## Ca3Pd7As4 (C2/m), (111) surface
DFT-r2SCAN results
surface energy: 0.98 J/m²

## BaAg2In5(103) surface (No. 71)
DFT-r2SCAN results
surface energy: 0.49 J/m²

## orthorhombic magnesium silicon nitride(110) surface (No. 33)
DFT-r2SCAN results
remark: may be polar
surface energy: 2.43 J/m²

## NaBeAsO4(001) surface (No. 82)
DFT-r2SCAN results
surface energy: 0.97 J/m²

## strontium metavanadate(001) surface (No. 62)
r²SCAN+U results
surface energy: 0.54 J/m²

## PbI2Cl2(11-2) surface (No. 15)
r²SCAN+rVV10 results
remark: perhaps lowered by a distortion
surface energy: 0.07 J/m²

## NaAu3O4(20-3) surface (No. 12)
DFT-r2SCAN results
surface energy: 0.26 J/m²

## CuAuSn(112) surface (No. 139)
r²SCAN+rVV10 results
surface energy: 1.02 J/m²

## Ca2BiMnO6(130) surface (No. 36)
DFT-r2SCAN results
surface energy: 0.61 J/m²

## β-K2SO4-type cesium selenate(010) surface
DFT-r2SCAN results
surface energy: 0.25 J/m²

## LiTl2InF6(110) surface (No. 225)
DFT-r2SCAN results
surface energy: 0.31 J/m²

## ordered Ga0.5Al0.5N(11-20) surface (No. 156)
DFT-r2SCAN results
surface energy: 2.21 J/m²